Simulation summary

| Crystal | Symmetry | Theory | Remark | Energy of mixing from BaGa5 and BaAu5 in the P6/mmm structure [meV/atom] |
|---|---|---|---|---|
| BaGa2Au3 | P-3m1, no. 164 | PBE | doubtful: it includes the strain energy of another functional's geometry | -158.9 |